Calculated properties

According to r²SCAN+rVV10, CsSb (space group P212121, no. 19) has a compression modulus of 14 GPa.
According to r²SCAN, CrCoAs (space group Pnma, no. 62) has a compression modulus of 129 GPa.
At the r²SCAN level, LaIr2SnAs (space group P4/nmm, no. 129) shows a compression modulus of 146 GPa.
According to r²SCAN, In2Rh3O8 (space group C2/m) has a compression modulus of 173 GPa.
According to r²SCAN+rVV10, alpha-TiNBr (space group Pmmn, no. 59) has a compression modulus of 49 GPa.
At the r²SCAN+rVV10 level, C7H6CuMo2N4O7 (space group P-1, no. 2) shows a compression modulus of 36 GPa.
At the r²SCAN+U level, Y2FeIrO7 (space group Imma, no. 74) shows a compression modulus of 191 GPa.
According to r²SCAN+rVV10, AsOF (space group Cc, no. 9) has a compression modulus of 17 GPa.
At the r²SCAN+rVV10 level, La2MgCoBi (space group P4/mmm, no. 123) shows a compression modulus of 57 GPa.
At the r²SCAN+rVV10 level, Ba3Zn2As2P2 (space group C2/m, no. 12) shows a compression modulus of 49 GPa.
At the r²SCAN level, Fe2Se3S (space group Pm) shows a compression modulus of 131 GPa.
At the r²SCAN+rVV10 level, Tl2S5 (space group P212121, no. 19) shows a compression modulus of 20 GPa.
At the r²SCAN level, Sr2Pd4Ge3Bi (space group P-4m2, no. 115) shows a compression modulus of 88 GPa.
At the r²SCAN level, Ca2SeS (space group R-3m, no. 166) shows a compression modulus of 56 GPa.
According to r²SCAN, Y3PdAl3Sn2 (space group P-62m, no. 189) has a compression modulus of 81 GPa.
According to r²SCAN, CoSbS3 (space group Pnma) has a compression modulus of 50 GPa.
At the r²SCAN+U+rVV10 level, NiGa2Cl8 (space group C2/c, no. 15) shows a compression modulus of 14 GPa.
According to r²SCAN, Ti4PdCu (space group P4/mmm) has a compression modulus of 143 GPa.
According to r²SCAN+rVV10, EuBr2 (space group P4/n) has a compression modulus of 30 GPa.
According to r²SCAN, Sr2Ir3AgGa4 (space group P-4m2, no. 115) has a compression modulus of 109 GPa.
At the r²SCAN level, Y6MgIn (space group P4/mmm, no. 123) shows a compression modulus of 43 GPa.
According to r²SCAN, EuF3 (space group Pnma) has a compression modulus of 121 GPa.
According to r²SCAN, ErPt2Sn (space group P63/mmc, no. 194) has a compression modulus of 147 GPa.
According to r²SCAN, La4Cu2Ag5 (space group P2/m, no. 10) has a compression modulus of 59 GPa.